Computed values

* monoclinic K4Ag3O6 [C2/m]: r2SCAN nearest neighbours (Ag–O) 2.01 Å, nearest neighbours (K–O) 2.68 Å
* tetragonal Ti3MnRu4 [P4/mmm]: r2SCAN nearest neighbours (Ti–Ru) 2.60 Å, nearest neighbours (Mn–Ru) 2.67 Å